| compound | space group | system | functional | calculated band gap [eV] |
|---|---|---|---|---|
| (11-20)-oriented trigonal ordered Hf1.5Zr0.5BiP surface | P3m1, #156 | d_slab = 3.8 Å | HSEsol | 0.0 |
| FeCo6Ga5 | Cmmm | (010) surface, 12.1 Å film | HSE06 hybrid DFT | 0.0 |
| monoclinic MgHg2SeTe2 | Cm, #8 | - | MS0 | 0.2 |
| MgSn2As2 | - | slab model of the (11-20) surface, ~8 Å thick, indexed on the ordered crystal's axes | DFT (PBEsol) | 0.0 |
| (110)-oriented tetragonal Zr5NiZn4 surface | P4/mmm, #123 | d_slab = 9.2 Å | DFT (PBEsol) | 0.0 |
| orthorhombic Sn4C2AsSe | Amm2, #38 | - | HSE12 | 0.0 |
| AgGaP2S6 | C2 | sheet, 2 layers | HSE06+D3 | 2.3 |
| (001)-oriented tetragonal CaAg4P2 surface | P42/mnm, #136 | d_slab = 6.1 Å | r2SCAN meta-GGA | 0.0 |